Calculated properties

crystal, symmetry, method, result
KNa2Mg2H7, I4/mmm, r2SCAN+rVV10, quadrupole coupling size (Na) 1.95 MHz; highest NQR line (Na) 0.976 MHz; field gradient Vzz (Mg) 0.021 ×10²¹ V/m²; field gradient's asymmetry (Mg) 0.00; quadrupole coupling size (Mg) 0.100 MHz; highest NQR line (Mg) 0.030 MHz
Cs2TaI5Cl, I4mm, DFT-HSE06, computed least direct gap 1.30 eV
Hf2Pt9Cu, "P4/mmm, No. 123", DFT-r2SCAN, resistivity times mean free path along worst axis 17.3 ×10⁻¹⁶ Ω m²
NiV(PO4)2, P21/m, r2SCAN+U, magnetic moment 0.00 μB/atom
La2TaPt4Ge3, "P-4m2, No. 115", DFT-r2SCAN, computed band gap 0.00 eV
C16H10N4, P-1, r2SCAN+rVV10 shifted to the HSE06 gap, refractive index at 589 nm (at 31° from a) 1.57; refractive index at 589 nm (at 46° from c) 2.16; refractive index at 589 nm (at 44° from c) 2.82
ErCu4Al8, "I4/mmm, No. 139", DFT-r2SCAN, reflectance (450 nm) 67 %; reflectance (550 nm) 65 %; reflectance (633 nm) 64 %; reflectance (650 nm) 63 %
Li2AlB5O10, "P21/c, No. 14", DFT-r2SCAN, hole mass (along b) 6.2 m_e; hole mass (at 6° from c) 7.0 m_e; hole mass (at 6° from the normal to the bc plane) 42 m_e
Nb5Ge2Sb, "I4/mcm, No. 140", DFT-r2SCAN, mean interband ε2 from 800 to 2500 nm 37
LaPt2Si3, "I4/mmm, No. 139", DFT-r2SCAN, states at the Fermi level per eV per atom of its element (La 5d) 0.86; states at the Fermi level per eV per atom of its element (La 4f) 0.12; states at the Fermi level per eV per atom of its element (Pt 5d) 0.43; states at the Fermi level per eV per atom of its element (Si 3p) 0.40
Hf3IrC, "Cmcm, No. 63", DFT-r2SCAN, states at the Fermi level 0.75 per eV per atom
VFe2, "I4/mmm, No. 139", DFT-r2SCAN, plasma frequency 4.59 eV; rms Fermi velocity 4.95 ×10⁵ m/s; resistivity times mean free path 12.7 ×10⁻¹⁶ Ω m²; lowest plasma frequency 4.17 eV; highest plasma frequency 4.78 eV; resistivity times mean free path along best axis 12.0 ×10⁻¹⁶ Ω m²
MnRh3H4, "Pm-3m, No. 221", DFT-r2SCAN, states at the Fermi level per eV per atom of its element (Mn 3d) 0.099; states at the Fermi level per eV per atom of its element (Rh 4d) 0.51; states at the Fermi level per eV per atom of its element (H 1s) 0.027
TiNb3Mn8, "Cm, No. 8", DFT-r2SCAN, mean Bader basin volume (Ti) 11.2 Å³; mean Bader basin volume (Nb) 16.5 Å³; mean Bader basin volume (Mn) 14.2 Å³
AgAu6Zn2, "P-62m, No. 189", DFT-r2SCAN, volume 16.8 Å³/atom
TlFe2S3, "P21/m, No. 11", DFT-r2SCAN, "electrons per atom (filled shells, Tl 6s) 2.0; band centre from the valence band top (filled shells, Tl 6s) -4.55 eV; electrons per atom (filled shells, Tl 6p) 0.8; electrons per atom (filled shells, Fe 3d) 6.4; band centre from the valence band top (filled shells, Fe 3d) -3.20 eV; electrons per atom (filled shells, S 3p) 4.7"